Simulation summary

* GeSi2As3 (space group C2/m), holes: HSE06 with spin–orbit coupling Seebeck coefficient at 300 K (doping 1e+18 per cm³) 530 μV/K, Seebeck coefficient at 300 K (doping 1e+19 per cm³) 332 μV/K, Seebeck coefficient at 300 K (doping 1e+20 per cm³) 138 μV/K, Seebeck coefficient at 300 K (doping 1e+21 per cm³) 15 μV/K
* YbMgSn (space group P-62m), electrons: r2SCAN with spin–orbit coupling (remark: The undoped crystal's own electrons and holes change the coefficient by 10 μV/K or more up to 10²⁰ per cm³ at 300 K, up to 10²¹ at 600 K and up to 10²¹ at 900 K, and the second set's often at heavier doping and lower temperature too. Those values hang on the overlap, and on giving electrons and holes the same relaxation time. r2SCAN can close a real gap) Seebeck coefficient at 300 K (doping 1e+18 per cm³) -106 μV/K, Seebeck coefficient at 300 K (doping 1e+19 per cm³) -106 μV/K, Seebeck coefficient at 300 K (doping 1e+20 per cm³) -105 μV/K, Seebeck coefficient at 300 K (doping 1e+21 per cm³) -82 μV/K
* AgCu3In4Te8 (space group P1, #1), valence-band holes: HSE06 with spin–orbit coupling Seebeck coefficient at 300 K (doping 1e+18 per cm³) 438 μV/K, Seebeck coefficient at 300 K (doping 1e+19 per cm³) 245 μV/K, Seebeck coefficient at 300 K (doping 1e+20 per cm³) 87 μV/K, Seebeck coefficient at 300 K (doping 1e+21 per cm³) 22 μV/K
* calcium indium sulfide (space group Cccm, #66), valence-band holes: HSE06 with spin–orbit coupling Seebeck coefficient at 300 K (doping 1e+18 per cm³) 568 μV/K, Seebeck coefficient at 300 K (doping 1e+19 per cm³) 373 μV/K, Seebeck coefficient at 300 K (doping 1e+20 per cm³) 195 μV/K, Seebeck coefficient at 300 K (doping 1e+21 per cm³) 56 μV/K
* alpha-Ce(SO4)2·4H2O, negative charge carriers (e⁻): r2SCAN with spin–orbit coupling (remark: The undoped crystal's own electrons and holes change the coefficient by 10 μV/K or more up to 10¹⁸ per cm³ at 600 K and up to 10²⁰ at 900 K, and the second set's often at heavier doping and lower temperature too. Those values, of which some even have their sign reversed, hang on the gap, and on giving electrons and holes the same relaxation time. r2SCAN usually makes a gap too narrow. HSE06 gives these bands a gap of 2.56 eV; The electrons are so heavy that they may hop rather than move in bands, which the calculation assumes) Seebeck coefficient at 300 K (doping 1e+18 per cm³) -853 μV/K, Seebeck coefficient at 300 K (doping 1e+19 per cm³) -655 μV/K, Seebeck coefficient at 300 K (doping 1e+20 per cm³) -457 μV/K, Seebeck coefficient at 300 K (doping 1e+21 per cm³) -260 μV/K
* SrTe2 (space group I4/mcm, #140), negative charge carriers (e⁻): HSE06 with spin–orbit coupling Seebeck coefficient at 300 K (doping 1e+18 per cm³) -589 μV/K, Seebeck coefficient at 300 K (doping 1e+19 per cm³) -392 μV/K, Seebeck coefficient at 300 K (doping 1e+20 per cm³) -209 μV/K, Seebeck coefficient at 300 K (doping 1e+21 per cm³) -89 μV/K
* La2AgCuO2S2 (space group P-4m2), electrons: r2SCAN with spin–orbit coupling Seebeck coefficient at 300 K (doping 1e+18 per cm³) -377 μV/K, Seebeck coefficient at 300 K (doping 1e+19 per cm³) -189 μV/K, Seebeck coefficient at 300 K (doping 1e+20 per cm³) -59 μV/K, Seebeck coefficient at 300 K (doping 1e+21 per cm³) -10 μV/K
* LiGa(NH2)4 (space group P2_1, #4), negative charge carriers (e⁻): HSE06 with spin–orbit coupling Seebeck coefficient at 300 K (doping 1e+18 per cm³) -397 μV/K, Seebeck coefficient at 300 K (doping 1e+19 per cm³) -207 μV/K, Seebeck coefficient at 300 K (doping 1e+20 per cm³) -65 μV/K
* niobium dioxyfluoride (space group Ima2, #46), valence-band holes: r2SCAN with spin–orbit coupling Seebeck coefficient at 300 K (doping 1e+18 per cm³) 740 μV/K, Seebeck coefficient at 300 K (doping 1e+19 per cm³) 542 μV/K, Seebeck coefficient at 300 K (doping 1e+20 per cm³) 344 μV/K, Seebeck coefficient at 300 K (doping 1e+21 per cm³) 151 μV/K
* Ba6ZrO8 (space group Fm-3m), holes: r2SCAN with spin–orbit coupling Seebeck coefficient at 300 K (doping 1e+18 per cm³) 642 μV/K, Seebeck coefficient at 300 K (doping 1e+19 per cm³) 447 μV/K, Seebeck coefficient at 300 K (doping 1e+20 per cm³) 275 μV/K, Seebeck coefficient at 300 K (doping 1e+21 per cm³) 138 μV/K
* ScGe2TaO8 (space group I-4m2, #119), negative charge carriers (e⁻): HSE06 with spin–orbit coupling Seebeck coefficient at 300 K (doping 1e+18 per cm³) -628 μV/K, Seebeck coefficient at 300 K (doping 1e+19 per cm³) -430 μV/K, Seebeck coefficient at 300 K (doping 1e+20 per cm³) -239 μV/K, Seebeck coefficient at 300 K (doping 1e+21 per cm³) -92 μV/K
* SrCu2GeS4 (space group P3221), electrons: r2SCAN with spin–orbit coupling Seebeck coefficient at 300 K (doping 1e+18 per cm³) -513 μV/K, Seebeck coefficient at 300 K (doping 1e+19 per cm³) -317 μV/K, Seebeck coefficient at 300 K (doping 1e+20 per cm³) -140 μV/K, Seebeck coefficient at 300 K (doping 1e+21 per cm³) -36 μV/K
* YScGe2O7 (space group C2, #5), valence-band holes: r2SCAN with spin–orbit coupling Seebeck coefficient at 300 K (doping 1e+18 per cm³) 658 μV/K, Seebeck coefficient at 300 K (doping 1e+19 per cm³) 460 μV/K, Seebeck coefficient at 300 K (doping 1e+20 per cm³) 267 μV/K, Seebeck coefficient at 300 K (doping 1e+21 per cm³) 110 μV/K
* Sr3ScIrO6 (space group R-3c), holes: HSE06 with spin–orbit coupling (remark: The holes are so heavy that they may hop rather than move in bands, which the calculation assumes) Seebeck coefficient at 300 K (doping 1e+18 per cm³) 784 μV/K, Seebeck coefficient at 300 K (doping 1e+19 per cm³) 586 μV/K, Seebeck coefficient at 300 K (doping 1e+20 per cm³) 387 μV/K, Seebeck coefficient at 300 K (doping 1e+21 per cm³) 182 μV/K
* AlB2-type titanium diboride (space group P6/mmm, #191), valence-band holes: r2SCAN with spin–orbit coupling (remark: The undoped crystal's own electrons and holes change the coefficient by 10 μV/K or more up to 10²¹ per cm³ at 300 K, up to 10²¹ at 600 K and up to 10²¹ at 900 K, and the second set's often at heavier doping and lower temperature too. Those values, of which some even have their sign reversed, hang on the overlap, and on giving electrons and holes the same relaxation time. r2SCAN can close a real gap) Seebeck coefficient at 300 K (doping 1e+18 per cm³) -18 μV/K, Seebeck coefficient at 300 K (doping 1e+19 per cm³) -18 μV/K, Seebeck coefficient at 300 K (doping 1e+20 per cm³) -18 μV/K, Seebeck coefficient at 300 K (doping 1e+21 per cm³) -21 μV/K
* ordered Cd0.5Zn0.5Te (space group I-42d, #122), valence-band holes: r2SCAN with spin–orbit coupling Seebeck coefficient at 300 K (doping 1e+18 per cm³) 461 μV/K, Seebeck coefficient at 300 K (doping 1e+19 per cm³) 268 μV/K, Seebeck coefficient at 300 K (doping 1e+20 per cm³) 104 μV/K, Seebeck coefficient at 300 K (doping 1e+21 per cm³) 29 μV/K